DFT results

Within r2SCAN, a (11-20)-oriented rhombohedral AgInSe<sub>2</sub> surface [R-3m] (5.9 Å slab) is found to have a density of states N(E) averaged over approximately E<sub>F</sub> ± 0.2 eV of 0.258 states/eV per atom. Within r2SCAN, tetragonal ordered Hf<sub>0.8</sub>Zr<sub>0.2</sub>Co [P4/mmm] (remark: doubtful) is found to have a density of states N(E) averaged over approximately E<sub>F</sub> ± 0.2 eV of 0.460 states/eV per atom, a VRH shear modulus G of 80.07 GPa, an isotropic Young's modulus in the Voigt–Reuss–Hill (VRH) scheme of 203.2 GPa, an elastic stiffness constant C<sub>11</sub> of 256.8 GPa, an elastic stiffness constant C<sub>12</sub> of 91.78 GPa and an elastic stiffness constant C<sub>13</sub> of 89.25 GPa. Within PBEsol, a (10-10)-oriented trigonal MgRh<sub>3</sub>Y<sub>2</sub> surface [P-3m1] (12.1 Å slab) (remark: doubtful) is found to have a density of states N(E) averaged over approximately E<sub>F</sub> ± 0.2 eV of 0.392 states/eV per atom. Within r2SCAN, a (010)-oriented monoclinic C<sub>3</sub>Mo<sub>2</sub>Ta<sub>2</sub> surface [C2/m] (4.6 Å slab) (remark: doubtful) is found to have a density of states N(E) averaged over approximately E<sub>F</sub> ± 0.2 eV of 0.473 states/eV per atom.